ordered Sn₀.₂₅Ge₀.₇₅O₂ (C2, no. 5); WC (remark: doubtful: it includes the strain energy of another functional's geometry); formation energy per atom: -1.54 eV/atom
LaLuCO (R3m, no. 160); MACE-MPA-0 (machine-learned potential); formation energy per atom: -1.71 eV/atom
LaNbO₄ (P2/c, no. 13); DFT (PBEsol) (remark: doubtful: it includes the strain energy of another functional's geometry); formation energy per atom: -3.21 eV/atom
ZrVSi₂ (Pmmm, no. 47); DFT (PBE) (remark: doubtful: it includes the strain energy of another functional's geometry); formation energy per atom: -0.33 eV/atom
TiTaGe₂Si₂ (F222, no. 22); AM05; formation energy per atom: -0.51 eV/atom
InGaAlSb₃ (Imm2, no. 44); SevenNet-0 (machine-learned potential); formation energy per atom: -0.14 eV/atom
CdSc₂SnO₆ (P6̄m2, no. 187); DFT (PBEsol); formation energy per atom: -2.29 eV/atom
Sc₃Ga₂AlN₆ (Cm, no. 8); DFT (PBE); formation energy per atom: -1.38 eV/atom
In₄Ga₃Sb₇ (R3m, no. 160), R3m order with 14% unlike pairs; DFT (PBEsol); formation energy per atom: -0.07 eV/atom
K₄LiInF₈ (C2/m, no. 12); DFT (PBE); formation energy per atom: -2.73 eV/atom
WTa₅N₆ (C2/m, no. 12); MACE-MPA-0 (machine-learned potential); formation energy per atom: -0.87 eV/atom
CaI2, sheet; DFT (PBEsol); formation energy per atom: -1.82 eV/atom
W₃TaO₈ (P2/m, no. 10); DFT (PBE); formation energy per atom: -2.00 eV/atom
Ho₂Ni₃B₆ (Cmmm, no. 65); DFT (PBE); formation energy per atom: -0.58 eV/atom
HfSSe, two-dimensional (2D) nanosheet; PET-OMAD-S (machine-learned potential); formation energy per atom: -1.45 eV/atom
ordered PdNiGe₀.₅Si₁.₅ (Pm, no. 6); DFT (PBEsol); formation energy per atom: -0.54 eV/atom